Computed values

PBEsol run on TiNbMo2 (#44), uniaxial strain ε = -0.8% along [100] finished: density of states within about 0.2 eV of the Fermi level = 0.832 states/eV per atom, mean Fermi velocity = 4.464 10⁵ m/s, energy relative to the unstrained cell = 0.863 meV/atom, uniaxial stress, positive in tension = -2.003 GPa